{"compound": "ZrSSe stacked AbC BaC on a SnSe2 layer, its Se side down and S side up (Se-Zr-S)", "system": "stacking written from the bottom layer up, anion sites capitalized, lattice mismatch fully accommodated by strain", "method": "r2SCAN+rVV10", "remark": "not checked against measurements", "energy relative to AbC AcB stacking [meV per unit cell]": -9.70, "interlayer spacing between the facing atomic planes [Å]": 3.126, "electrostatic potential step (vacuum above minus below) [mV]": 3.3, "interlayer shear mode of rigid layers [cm-1]": 15.8, "interlayer breathing mode of rigid layers [cm-1]": 30.3, "electron transfer from the lower layer to the upper [×10¹² cm⁻²]": 1.57}